| Crystal | Space group | System | Method | Electron affinity (EA) [eV] |
|---|---|---|---|---|
| SnGeSeTe | P21/m, no. 11 | free-standing 2D crystal, 4L | HSE06@PBE | 3.82 |